Crystal & Symmetry & Case & Method & Result \\
\hline
delta-Sb$_{2}$Te & - & biaxial ε$_{∥}$ = +2%, (0001) plane & r²SCAN+D3(BJ) & out-of-plane strain normal to (0001) -2.513 % \\
Zr$_{2}$Cu$_{4}$Si$_{3}$Ge & Amm2 & - & MACE-MPA-0 (machine-learned potential) & Voigt–Reuss–Hill shear modulus 67.23 GPa; Young's modulus (Voigt–Reuss–Hill average) 174.3 GPa; maximum phonon frequency at Γ (simulation cell) 490.2 cm^-1; ZrCu$_{2}$Si$_{2}$–ZrCu$_{2}$Ge$_{2}$ mixing energy (I4/mmm endmembers as reference) -1.378 meV per atom; Hill-averaged Poisson ratio 0.296; isotropic aggregate V$_{P}$ 5.884 km s⁻¹ \\